First-principles data

Formula; Space group; experimental value; Functional; R2SCAN gap without the coupling [eV]
K4O19S4V2; P-1, #2; -; r2SCAN; 2.18
RhI2Cl; C2/m; -; r2SCAN; 1.05
Ge2OF2; C2/m; -; r2SCAN; 3.54
Cs4CdBi2; R-3m; -; r2SCAN; 0.79
Cl6LiPbY; P-31c, #163; -; r2SCAN; 4.34
γ-sodium hexafluorozirconate; -; -; r2SCAN; 7.23
GeLa3NaS7; P63, #173; -; r2SCAN; 2.42
Ca2Cl7Rb3; I4/mmm, #139; -; r2SCAN; 5.72
Cl4GaK2Tl; P2/m, #10; -; r2SCAN; 3.80
Ag2O12Te3Ti; C2/m, #12; -; r2SCAN; 1.39
Ba2Sr2CaTi5O15; Pm; -; r2SCAN; 2.34
Hg2S3Zn; Cmc21, #36; -; r2SCAN; 0.64
K2In3; I4/mmm; -; r2SCAN; 0.39
C10H17NO5S; C2, #5; -; r2SCAN; 4.46
cubic LaAlO3; Pm-3m; LaAlO3 (perovskite): band gap 5.6 eV (d-state bandgap); r2SCAN; 4.02
Cs2P2Se6Sn; P21/c, #14; band gap 2.06 eV (monoclinic); r2SCAN; 2.23